DFT results

When tetragonal Au4Ga2Sn4BiSb (P-42m) is calculated with GGA-PBE (remark: doubtful: it includes the strain energy of another functional's geometry), the energy relative to the composition-weighted average of Au2GaSn2Sb and Au2GaSn2Bi in their P-4m2 forms is -0.406 meV/atom.